Simulation summary

1. SnCa6SiNF (F-43m, No. 216): DFT-HSE06 (remark: doubtful: the cell and its end members may not have kept one structure) energy of mixing from Ca6Sn2NF and Ca6Si2NF in the Fm-3m structure 6.057 meV/atom